When a Ga atom (bonded to 5 O; 3.25 Å from the defect) at interstitial H (charge -1; as a hydroxyl; nearest metals Ga at 2.2 Å, Ga at 2.3 Å, In at 2.7 Å, Ga at 3.3 Å and Ga at 3.6 Å) in amorphous In-Ga oxide (In:Ga = 1:5) is calculated with DFT (r2SCAN) (remark: not checked against measurements; a learned potential made the glass; the structure isn't a minimum in HSE06; it may ionize in a larger cell; metals trap two of the electrons, and in HSE06 such forms are almost never as stable as charge +1; without the cell's charged background, about 0.2 eV higher per unit of positive charge; with the core hole its sign may differ), the initial-state contribution to the Ga 1s binding energy shift from the average over Ga atoms in the defect-free film is 0.06 eV and the initial-state Ga 1s core-level binding energy shift relative to the same atom in the defect-free structure is -0.10 eV.
We ran DFT (r2SCAN) on a Ga atom (bonded to 4 O and 1 H; to 4 O without the defect; 2.08 Å from the defect) at an O vacancy holding one H (charge -1; as H on metal; the missing O was bonded to 2 Ga and 2 Zn; nearest metals Zn at 1.6 Å, Ga at 1.8 Å, Ga at 2.1 Å, Zn at 2.2 Å and Ga at 3.2 Å) in amorphous oxide of Ga and Zn in the atomic ratio 5:1 (remark: not checked against measurements; a learned potential made the glass; metals trap two of the electrons; without the cell's charged background, about 0.2 eV higher per unit of positive charge; with the core hole its sign may differ) and found that its initial-state contribution to the Ga 1s binding energy shift from the average over Ga atoms in the defect-free film is 0.36 eV and its initial-state Ga 1s core-level binding energy shift relative to the same atom in the defect-free structure is 0.05 eV.
When a Ga atom (bonded to 5 O; to 6 O without the defect; 1.75 Å from the defect) at an O vacancy (charge 0; the missing O was bonded to 3 Ga; nearest metals Ga at 1.6 Å, Ga at 1.7 Å, Ga at 1.8 Å, Ga at 3.2 Å and Ga at 3.4 Å) in non-crystalline Ga₂O₃ is calculated with DFT (r2SCAN) (remark: not checked against measurements; a learned potential made the glass; with the core hole its sign may differ), the initial-state contribution to the Ga 1s binding energy shift from the average over Ga atoms in the defect-free film is -0.02 eV and the initial-state Ga 1s core-level binding energy shift relative to the same atom in the defect-free structure is 0.39 eV.
We ran DFT (r2SCAN) on a Ga atom (bonded to 4 O; 3.72 Å from the defect) at an O vacancy holding one H (charge -1; as H on metal; the missing O was bonded to 1 In, 1 Ga and 2 Zn; nearest metals Ga at 1.8 Å, Zn at 2.1 Å, In at 2.4 Å, Zn at 2.7 Å and Ga at 3.2 Å) in a-InGaZnO (In:Ga:Zn = 3:2:1) (remark: not checked against measurements; a learned potential made the glass; it may ionize in a larger cell; metals trap two of the electrons, and in HSE06 such forms are almost never as stable as charge +1; without the cell's charged background, about 0.2 eV higher per unit of positive charge; with the core hole its sign may differ) and found that its initial-state contribution to the Ga 1s binding energy shift from the average over Ga atoms in the defect-free film is 0.32 eV and its initial-state Ga 1s core-level binding energy shift relative to the same atom in the defect-free structure is 0.05 eV.
We ran DFT (r2SCAN) on a Ga atom (bonded to 4 O; 3.84 Å from the defect) at an O vacancy holding one H (charge +1; as H on metal; the missing O was bonded to 1 Ga and 2 Zn; nearest metals Ga at 1.7 Å, Zn at 2.0 Å, Zn at 2.2 Å, Zn at 2.9 Å and Zn at 3.8 Å) in amorphous Ga-Zn oxide (Ga:Zn = 1:1) (remark: not checked against measurements; a learned potential made the glass; without the cell's charged background, about 0.2 eV higher per unit of positive charge; with the core hole its sign may differ) and found that its initial-state contribution to the Ga 1s binding energy shift from the average over Ga atoms in the defect-free film is 0.40 eV and its initial-state Ga 1s core-level binding energy shift relative to the same atom in the defect-free structure is 0.16 eV.
We ran DFT (r2SCAN) on a Ga atom (bonded to 5 O; 3.07 Å from the defect) at interstitial H (charge +1; as a hydroxyl; nearest metals Zn at 2.6 Å, Ga at 2.8 Å, In at 2.8 Å, In at 2.8 Å and Ga at 2.9 Å) in a-InGaZnO (In:Ga:Zn = 2:1:3) (remark: not checked against measurements; a learned potential made the glass; includes a lasting rearrangement of the glass; without the cell's charged background, about 0.2 eV higher per unit of positive charge; with the core hole its sign may differ) and found that its initial-state contribution to the Ga 1s binding energy shift from the average over Ga atoms in the defect-free film is -0.19 eV and its initial-state Ga 1s core-level binding energy shift relative to the same atom in the defect-free structure is -0.08 eV.
We ran DFT (r2SCAN) on a Ga atom (bonded to 4 O; 3.62 Å from the defect) at interstitial H (charge -1; as a hydroxyl; nearest metals Zn at 2.4 Å, Zn at 2.5 Å, Ga at 2.6 Å, Zn at 2.7 Å and Ga at 3.2 Å) in amorphous Ga-Zn oxide (Ga:Zn = 1:2) (remark: not checked against measurements; a learned potential made the glass; the structure isn't a minimum in HSE06; metals trap two of the electrons, and in HSE06 such forms are almost never as stable as charge +1; includes a lasting rearrangement of the glass; without the cell's charged background, about 0.2 eV higher per unit of positive charge; with the core hole its sign may differ) and found that its initial-state contribution to the Ga 1s binding energy shift from the average over Ga atoms in the defect-free film is -0.40 eV and its initial-state Ga 1s core-level binding energy shift relative to the same atom in the defect-free structure is 0.21 eV.
When a Ga atom (bonded to 4 O; 3.42 Å from the defect) at an O vacancy holding one H (charge +1; as H on metal; the missing O was bonded to 1 Ga and 3 Zn; nearest metals Ga at 1.8 Å, Zn at 2.0 Å, Zn at 2.3 Å, Zn at 2.8 Å and Ga at 3.4 Å) in amorphous In-Ga-Zn oxide (In:Ga:Zn = 1:3:6) is calculated with DFT (r2SCAN) (remark: not checked against measurements; a learned potential made the glass; without the cell's charged background, about 0.2 eV higher per unit of positive charge; with the core hole its sign may differ), the initial-state contribution to the Ga 1s binding energy shift from the average over Ga atoms in the defect-free film is 0.08 eV and the initial-state Ga 1s core-level binding energy shift relative to the same atom in the defect-free structure is 0.15 eV.